Simulation summary

formula  space group  system  method  remark  result
(1 1 0) TaTi8 surface  I4/mmm, #139  18.4 Å thin film  PBEsol  -  vacuum work function 4.3 eV
(1 0 1) Bi2AuCa surface  P4/nmm, #129  12.6 Å thin film  r2SCAN+SOC  -  surface energy γ 0.4 J/m^2
AlAuY  Pnma, #62  point defect Cd_Au, substituted fraction x = 1/8  r2SCAN+SOC  -  density of states within about 0.4 eV of the Fermi energy 0.457 states/eV per atom
ordered PbS0.5Se0.25Te0.25  R-3m, #166  point defect Bi_Pb (next to 3 S and 3 Se), substituted fraction x = 1/16  r²SCAN  -  lattice parameter a 4.366 Å; unit cell dimension c 42.50 Å; average distance from the dopant site to its 6 nearest neighbors 2.944 Å; ΔV_atom/V_atom -0.064 %
OsRu2Zn3F18  P3, #143  -  SOGGA  doubtful: the cell isn't fully relaxed  average volume per atom 13 Å^3/atom
(1 0 0) TiWO4 surface  P21212, #18  9.3 Å thin film  HSE06  -  IP 6.1 eV
(1 0 0) VNb2HfC4 surface  I4/mmm, #139  6.6 Å thin film  optPBE-vdW  -  density of states within about 0.2 eV of the Fermi energy 0.430 states/eV per atom
(1 1 0) Pd2Sc3 surface  P4/mmm, #123  9.2 Å thin film  N12  -  density of states within about 0.2 eV of the Fermi energy 1.053 states/eV per atom